Calculated properties

r2SCAN+rVV10 with HSE06 band edges gives the NaI(100)/Ca4As2O(001) heterojunction a valence offset (film less substrate) of -1.84 eV and a conduction offset (film less substrate) of 0.772 eV.
r2SCAN+rVV10 with HSE06 band edges predicts that Fm-3m Xe(110) on I-42d ZnSnAs2(110) has a valence offset (film less substrate) of -3.26 eV and a conduction offset (film less substrate) of 3.06 eV.
r2SCAN+rVV10 with HSE06 band edges gives the KGa3(112)/Ge(100) heterojunction a valence offset (film less substrate) of -0.162 eV and a conduction offset (film less substrate) of -0.314 eV.
r2SCAN+rVV10 gives P31c Ge3N4(10-10) on Fd-3m Ge(110) a work of separation of 2.54 J/m², a shortest distance across of 1.84 Å and an interface dipole of 0.211 eV.
r2SCAN+rVV10 gives LaBi(100) on a FeRh(100) substrate a work of separation of 2.40 J/m², a shortest distance across of 2.51 Å and a contact potential of -0.502 eV.
HSE06 with spin–orbit coupling predicts that the Ga0.75In0.25P/GaAs heterojunction, strained to GaAs0.5625P0.4375 (001) has an electron barrier from the first layer into the second of -0.212 eV, a hole barrier from the first layer into the second of -0.549 eV, a theoretical first layer's gap of 2.16 eV and a theoretical second layer's gap of 1.40 eV.
r2SCAN+rVV10 with HSE06 band edges predicts that the SnSe(010) (Cmcm)/Ge2Sb2Te5(0001) heterojunction has a valence offset (film less substrate) of 0.154 eV and a conduction offset (film less substrate) of 0.311 eV.
G₀W₀@r2SCAN (with r2SCAN's spin-orbit coupling added) predicts that pyrochlore Y2Hf2O7 (Fd-3m) has a theoretical excess of the least direct gap over the band gap by G0W0 with spin-orbit coupling of 0.00 eV.